SrSc2O4 in Pnma | r2SCAN with HSE06 band edges | Fermi-level limit for hole doping measured upward from the top of the valence band 0.59 eV | n-type doping limit below the CBM 0.08 eV